First-principles data

PtPdGeSi (space group Pmn21), (100) surface, 5.4 Å film; DFT (r2SCAN); workfunction 4.70 eV
SnO, indium atom occupying a tin lattice site in a sheet, with 25% indium; DFT-PBE; workfunction 4.51 eV